When Mn_i in 2H-MoTe2 is calculated with r²SCAN+rVV10, the d_min(Mn–Te), q = +1 is 2.74 Å and the d_min(Mn–Mo), q = 0 is 2.38 Å.